Formula, Symmetry, Case, Functional, Remark, Calculated largest gap near E_F [eV], Calculated energy gap between occupied and unoccupied states [eV]
orthorhombic Mg₅ZnO₆, "Pmmm, No. 47", -, LDA, -, 3.458, 3.458
LaScBi2O6, R3, "Si substituting for Bi (site 2 of 2), 1 in 6", PBEsol, "doubtful: the cells may differ in a second way, such as a distortion that only some of them made, so their differences needn't come from the stated change", 1.224, 0.000